DFT results

(110)-oriented MnWTa$_2$ surface in P4/mmm, 4.4 Å slab by WC (remark: doubtful: it includes the strain energy of another functional's geometry) -> surface energy 3.1 J/m²